Simulation summary

Task: estimate the DD-PBE0 on HSE06 geometries result for the carbon–chlorine complex (C_O–Cl_O) in monoclinic zirconia in P2_1/c (charge -2, spin 1/2, on the O site with 4 Zr at a mean 2.21 Å and the O site with 3 Zr at a mean 2.09 Å, about C1 symmetry, nucleus: Zr with 6 O at 2.11 to 2.28 Å and 1 Cl at 2.41 Å, with the most spin) (remark: hardly checked against measurements for such a metal; much of the isotropic part may be the PAW potential's error; the isotropic part is numerically unsure by about 3 MHz; the orbital term is left out, and may be large; the isotropic part lacks core polarization).
Answer: isotropic ⁹¹Zr hyperfine coupling a 61.6 MHz